Simulation summary

Task: estimate the rev-vdW-DF2 result for an ordered monolayer of the phosphonic acid C6H7O3P (R-PO(OH)2 → RPO3H* + ½ H2, R = phenyl) on bare TiC(100) surface (coverage 3.06 molecules nm⁻², 2 per surface cell) (remark: this kind of calculation missed its lab check; such tilts were far too large).
Answer: average inclination of the tails to the substrate normal 40.5 degrees

Task: estimate the rev-vdW-DF2 result for an ordered monolayer of the carboxylic acid C19H38O2 (R-COOH → RCOO* + H*, R = octadecyl, H* on a surface anion) on bare (010) facet of the β polymorph of Ga2O3 (coverage 4.37 molecules nm⁻², 3 per surface cell) (remark: this kind of calculation missed its lab check; such tilts were far too large).
Answer: average inclination of the tails to the substrate normal 38.3 degrees

Task: estimate the rev-vdW-DF2 result for an ordered monolayer of C6H6O (R-OH → RO* + ½ H2, R = phenyl) on bare W(110) (4.04 molecules per nm², 2 per cell) (remark: this kind of calculation missed its lab check; such tilts were far too large; a ring has leant over, and binds through its carbons).
Answer: average inclination of the tails to the substrate normal 54 degrees

Q: What does rev-vdW-DF2 give for an ordered monolayer of the phosphonic acid C12H24F3O3P (R-PO(OH)2 → RPO3H* + H*, R = 12,12,12-trifluorododecyl, H* on a surface anion) on bare rutile SnO2(110) (4.66 molecules per nm², 2 per cell) (remark: this kind of calculation missed its lab check; sensitive to the slab's thickness; such tilts were far too large; not every molecule is bonded to the surface)?
A: The average inclination of the tails to the substrate normal is 36 degrees.

Task: estimate the rev-vdW-DF2 result for an ordered monolayer of the carboxylic acid C5H10O2 (R-COOH → RCOO* + H*, R = butyl, H* on a surface anion) on pristine (1-102) face of the α polymorph of Al2O3 (coverage 2.74 molecules nm⁻², 2 per surface cell) (remark: this kind of calculation missed its lab check; such tilts were far too large).
Answer: average inclination of the tails to the substrate normal 73 degrees

Task: estimate the rev-vdW-DF2 result for an ordered monolayer of the sulfonic acid C8H18O3S (R-SO3H → RSO3* + H*, R = octyl, H* on a surface anion) on clean wz-ZnO(10-10) surface (coverage 3.98 molecules nm⁻², 2 per surface cell) (remark: this kind of calculation missed its lab check; such tilts were far too large).
Answer: average inclination of the tails to the substrate normal 43 degrees